Computed values

defect chalcopyrite ZnGa2Te4 | r2SCAN, of the electrons alone, at long wavelengths | birefringence Δn 0.026 | n 3.014
Ba4OI3Cl3 (P6_3mc) | r2SCAN, of the electrons alone, at long wavelengths | birefringence Δn 0.001 | n 1.869
KBeAs (C2/m) | HSE06, of the electrons alone, at long wavelengths | birefringence Δn 0.654 | n 2.309
HfZr2N4 (R-3m) | r2SCAN, of the electrons alone, at long wavelengths | birefringence Δn 0.269 | n 3.055
Cs2NaGaP2 (Ibam) | r2SCAN, of the electrons alone, at long wavelengths | birefringence Δn 0.366 | n 2.477
RaCa2F6 (Immm) | HSE06, of the electrons alone, at long wavelengths | birefringence Δn 0.004 | n 1.476
NaRaF3 (P4/mbm) | r2SCAN, of the electrons alone, at long wavelengths | birefringence Δn 0.016 | n 1.544
MgIn2Se4 (P-1) | r2SCAN, of the electrons alone, at long wavelengths | birefringence Δn 0.063 | n 2.500
Ruddlesden-Popper Sr2HfO4 | HSE06, of the electrons alone, at long wavelengths | birefringence Δn 0.021 | n 1.903
BaH2S2 (Cmc2_1) | r2SCAN, of the electrons alone, at long wavelengths | birefringence Δn 0.055 | n 1.889
SbO(PO4) (C2/c) | r2SCAN, of the electrons alone, at long wavelengths | birefringence Δn 0.057 | n 1.745
B4 MgSe | r2SCAN, of the electrons alone, at long wavelengths | birefringence Δn 0.024 | n 2.058; vs experiment: MgSe (phase not stated): refractive index 2.44 (at 589 nm)
AgTaOCl4 (C2) | r2SCAN, of the electrons alone, at long wavelengths | birefringence Δn 0.271 | n 2.045
LiCuO2 (C2/m) | r2SCAN, of the electrons alone, at long wavelengths | birefringence Δn 1.368 | n 2.575
Li3BiSe2Br2 (R-3m) | r2SCAN, of the electrons alone | birefringence Δn 0.600 | n 2.551
CsLiPb2Te3 (R3m) | r2SCAN, of the electrons alone, at long wavelengths | birefringence Δn 0.673 | n 3.081
NaBa3Cl7 (P6_3) | r2SCAN, of the electrons alone, at long wavelengths | birefringence Δn 0.019 | n 1.686
Pb2IF3 (P4/nmm) | r2SCAN, of the electrons alone, at long wavelengths | birefringence Δn 0.272 | n 2.130
BeF2 (P63mc) | r2SCAN, of the electrons alone, at long wavelengths | birefringence Δn 0.009 | n 1.246; vs experiment: BeF2 (amorphous): refractive index 1.275 (at 589 nm)
MgGaCl3 (R3c) | r2SCAN, of the electrons alone, at long wavelengths | birefringence Δn 0.024 | n 1.914
VSbO4 (P2_1/m) | r2SCAN, of the electrons alone, at long wavelengths | birefringence Δn 0.335 | n 2.142
ZrNF (P2_1/c) | HSE06, of the electrons alone, at long wavelengths | birefringence Δn 0.601 | n 2.266
CsTlBi2S4 (P2/m) | r2SCAN, of the electrons alone, at long wavelengths | birefringence Δn 0.302 | n 3.069
α-BiB3O6 | HSE06, of the electrons alone, at long wavelengths | birefringence Δn 0.156 | n 1.756; vs experiment: refractive index 1.757 (single crystal, at 1064 nm, least principal value, 298 K)